Q: What does DFT-HSE06 give for Cl substituting for Se (site 1 of 2) in YSc2In3Se6 in C2/m (1 in 18)?
A: The computed electronic gap between occupied and empty levels is 0.000 eV.

Task: estimate the DD-r2SCANH result for a neutral Mn interstitial in F₆MgMnRb₂ in P4/mmm (periodic cell with 30 atoms) (remark: not the ground state).
Answer: computed electronic gap between occupied and empty levels 3.268 eV, total spin moment per cell 18 Bohr magnetons and largest atomic spin magnetic moment 4.685 Bohr magnetons

Q: What does DFT-r2SCAN give for a Co substitutional on Ta (site 1 of 2) in bismuth tantalate in P1̄ (sublattice concentration 1/4)?
A: The computed electronic gap between occupied and empty levels is 0.445 eV.

Task: estimate the DFT-PBEsol result for a Sb substitutional on S (site 5 of 5) in B₂S₅Sr₂ in P1 (sublattice concentration 1/20).
Answer: computed electronic gap between occupied and empty levels 0.443 eV

Task: estimate the DFT-PBEsol result for the neutral As vacancy (next to 2 B and 2 Ga) in As₆BGa₄In in P4̄m2 (periodic cell with 24 atoms) (remark: doubtful: the cell isn't fully relaxed).
Answer: computed electronic gap between occupied and empty levels 0.000 eV

Task: estimate the DFT-r2SCAN result for an Al substitutional on In (site 1 of 3) in As₂Ga₃In₃Sb₄ in P3m1 (sublattice concentration 1/9).
Answer: computed electronic gap between occupied and empty levels 0.000 eV

Task: estimate the DFT-PBEsol result for a neutral Pd vacancy in PdFeCl4 in I-4 (24-atom cell).
Answer: computed electronic gap between occupied and empty levels 0.000 eV

Task: estimate the DFT-PBEsol result for a neutral As vacancy (site 2 of 4) in Ga2AlAs2Sb in Pm (24-atom cell).
Answer: computed electronic gap between occupied and empty levels 0.000 eV

Task: estimate the DFT-HSE06 result for an Al substitutional on In (site 2 of 2) in ordered In₀.₇₅Ga₀.₂₅As₀.₅Sb₀.₅ in Pmm2 (sublattice concentration 1/12).
Answer: computed electronic gap between occupied and empty levels 0.167 eV

Q: What does DFT-HSE06 give for Ba₂O₆SbTb in Fm3̄m?
A: The computed electronic gap between occupied and empty levels is 4.448 eV and the largest atomic spin magnetic moment is 5.871 Bohr magnetons.

Task: estimate the DFT-HSE06 result for a B substitutional on Hg in stannite Cu₂GeHgS₄ (sublattice concentration 1/4).
Answer: computed electronic gap between occupied and empty levels 0.000 eV

Task: estimate the DFT-HSE06 result for W substituting for Si in 2H-SiC in P63mc (1 in 36).
Answer: computed electronic gap between occupied and empty levels 1.404 eV, total spin moment per cell 2 Bohr magnetons and largest atomic spin magnetic moment 1.354 Bohr magnetons

Task: estimate the mBJ result for a Ga substitutional on Ge in Ge₂N₄Si in I4₁/amd (sublattice concentration 1/8).
Answer: computed electronic gap between occupied and empty levels 0.000 eV

Q: What does DD-r2SCANH give for a P substitutional on S (next to 2 Ac, 3 Na and 1 Y) in AcNa₂S₄Y in P2/m (sublattice concentration 1/16)?
A: The computed electronic gap between occupied and empty levels is 1.795 eV and the total spin moment per cell is 1 Bohr magnetons.

Task: estimate the optB88-vdW result for a Si substitutional on In in Ga₅In₂Sb₇ in P1 (sublattice concentration 1/4).
Answer: computed electronic gap between occupied and empty levels 0.000 eV

Task: estimate the r2SCAN0 result for a Cd substitutional on vanadium in NbO₅V in Pnma (sublattice concentration 1/4).
Answer: computed electronic gap between occupied and empty levels 2.650 eV, total spin moment per cell 3 Bohr magnetons and largest atomic spin magnetic moment 1.149 Bohr magnetons

Q: What does r2SCAN+D3(BJ) give for a neutral P interstitial in Ga6NP3As2 in Pm (24-atom cell)?
A: The computed electronic gap between occupied and empty levels is 0.000 eV.

Task: estimate the DFT-PBEsol result for a Gd substitutional on Sr in cubic strontium titanate in Pm3̄m (sublattice concentration 1/8).
Answer: computed electronic gap between occupied and empty levels 0.000 eV

Task: estimate the DD-r2SCANH result for a Re substitutional on Al in rhombohedral lanthanum aluminate (sublattice concentration 1/8).
Answer: computed electronic gap between occupied and empty levels 2.935 eV, total spin moment per cell 2 Bohr magnetons and largest atomic spin magnetic moment 1.771 Bohr magnetons

Task: estimate the rVV10 result for a Se substitutional on Te (site 4 of 4) in GeTe₄Ti in Cmc2₁ (sublattice concentration 1/24).
Answer: computed electronic gap between occupied and empty levels 0.133 eV

Q: What does DFT-PBEsol give for a Bi substitutional on Te (site 1 of 3) in ordered Cd₀.₅Hg₀.₅S₀.₆₂₅Te₀.₃₇₅ in Pm (sublattice concentration 1/6) (remark: doubtful: the moment doesn't fit the electron count, so bands are partly filled on this k-mesh)?
A: The computed electronic gap between occupied and empty levels is 0.000 eV.

Task: estimate the r2SCAN+D3(BJ) result for Sb substituting for Se (site 5 of 6) in Cd3Hg2ZnSe6 in Pm (1 in 12) (remark: doubtful: the moment doesn't fit the electron count, so bands are partly filled on this k-mesh).
Answer: computed electronic gap between occupied and empty levels 0.000 eV

Q: What does DFT-HSE06 give for LiFePO4 in Cmcm?
A: The computed electronic gap between occupied and empty levels is 3.279 eV and the largest atomic spin magnetic moment is 3.576 Bohr magnetons.
Experimentally, LiFePO4 (olivine, Pnma) has an ordered moment of 3.8 μB (for Fe, neutron diffraction).

Task: estimate the DFT-HSE06 result for a neutral Sc vacancy (10-fold site) in Sc7NiI12 in R-3 (40-atom cell).
Answer: computed electronic gap between occupied and empty levels 0.599 eV, total spin moment per cell 1 Bohr magnetons and largest atomic spin magnetic moment 0.700 Bohr magnetons